| Compound | Case | Method | Remark | Result |
|---|---|---|---|---|
| aqueous cleavage of the In-O bond of In(OH)2(H2O)-OGa(OH)2(H2O) (a cluster model of an oxide of In, Ga, Zn or Sn, such as IGZO or ITO) by HF with H3O⁺ | extra explicit H2O: 3, etchant: 1 mol/L, preassociated, pathway: metal binds incoming ligand first | ωB97M-V/SMD//B3LYP-D4 | this method missed its lab check; includes the metal's uptake of water; the metal may hold too few waters; forms with a further bridge, which can be much lower, were left out | electronic energy of the second transition state relative to the separated reactants (In-O breaks) -172.3 kJ/mol |
| Ge-Ge bond oxidation by aqueous peracetic acid (Ge cluster model Ge(GeH3)(OH)2-GeH3) | reactants plus 3 explicit H2O, etchant conc. 1 M, multistep oxidative route | ωB97M-V/SMD//B3LYP-D4 | this method missed its lab check; probably too high, as this functional overestimates saddles with a long O-O bond | electronic energy of the second transition state relative to the separated reactants (2 Ge-O bonds form, Ge-Ge breaks and O-O breaks) 41.3 kJ/mol |
| oxidation of the Ge-Ge bond of cluster-model germanium, Ge(GeH3)2(OH)-GeH3, by peracetic acid (PAA) with added HF in water | 3 extra explicit H2O, preassociated etchant at 1 mol/L, multistep oxidation | ωB97M-V/SMD//B3LYP-D4 | this method missed its lab check; probably too high, as this functional overestimates saddles with a long O-O bond | electronic energy of the second transition state relative to the separated reactants (2 Ge-O bonds form, Ge-Ge breaks and O-O breaks) 53.3 kJ/mol |
| wet chemical oxidation of the Ga-Sb bond in GaSb (cluster model Ga(OH)2(H2O)-SbH2) by aqueous Br2 | reactants plus 3 explicit H2O, etchant conc. 1 M, multistep oxidative route | ωB97M-V/SMD//B3LYP-D4 | this method missed its lab check; no saddle was found, so a constrained structure stands in for it; includes the metal's uptake of water; the metal may hold too few waters | electronic energy of the second transition state relative to the separated reactants (Sb-Br forms) -245.9 kJ/mol |
| aqueous cleavage of the Ge-Ge bond of Ge(OH)-Ge at a corner of a ten-atom cage cut from germanium and capped with H, as on a (111) face (a cluster model of germanium) by water | in neat water with 3 additional explicit waters, associative route | ωB97M-V/SMD//B3LYP-D4 | this method missed its lab check; no saddle was found, so a constrained structure stands in for it | electronic energy of the second transition state relative to the separated reactants (Ge-Ge breaks) 95.3 kJ/mol |
| aqueous Si-Si bond cleavage of SiHF-Si by water with NH3 assisting, ten-atom silicon cage capped with H, edge site, as on the (100) face (cluster model) | 1 M etchant, 3 more waters treated explicitly, associative channel | ωB97M-V/SMD//B3LYP-D4 | this method missed its lab check; no saddle was found, so a constrained structure stands in for it | electronic energy of the second transition state relative to the separated reactants (Si-Si breaks) -40.0 kJ/mol |
| Sn(OH)3-OIn(OH)2(H2O) cluster (model of an In-, Ga-, Zn- or Sn-based oxide such as IGZO or ITO) undergoing Sn-O bond cleavage by H3PO4 in aqueous solution | with 3 extra explicit water molecules and 1 M etchant, route where the new group first attaches to the metal | ωB97M-V/SMD//B3LYP-D4 | this method missed its lab check; includes the metal's uptake of water; the metal may hold too few waters; forms with a further bridge, which can be much lower, were left out | electronic energy of the second transition state relative to the separated reactants (H transfer) -192.4 kJ/mol; electronic energy of the second intermediate relative to the separated reactants (with the bond whole and a new group other than water on the metal) -192.3 kJ/mol; electronic energy of the third transition state relative to the separated reactants (Sn-O breaks) -181.7 kJ/mol |
| Zn-O bond breaking in Zn(OH)(H2O)2-OSn(OH)3 by aqueous oxalic acid, (COOH)2, as a cluster model of an oxide of In, Ga, Zn or Sn (IGZO, ITO and the like) | with 3 extra explicit water molecules and 1 M etchant, route where the new group first attaches to the metal | ωB97M-V/SMD//B3LYP-D4 | this method missed its lab check; includes the metal's uptake of water; the metal may hold too few waters; forms with a further bridge, which can be much lower, were left out | electronic energy of the second transition state relative to the separated reactants (Zn-O forms) -218.4 kJ/mol; electronic energy of the second intermediate relative to the separated reactants (with the bond whole and a new group other than water on the metal) -235.5 kJ/mol |
| aqueous cleavage of the Si-Ge bond of Si(OH)-Ge at a corner of a ten-atom cage cut from silicon and capped with H, as on a (111) face, with Si elsewhere (a cluster model of SiGe) by HF | 1 M etchant, 3 more waters treated explicitly, associative channel | ωB97M-V/SMD//B3LYP-D4 | this method missed its lab check; no saddle was found, so a constrained structure stands in for it | electronic energy of the second transition state relative to the separated reactants (Si-Ge breaks) 13.6 kJ/mol |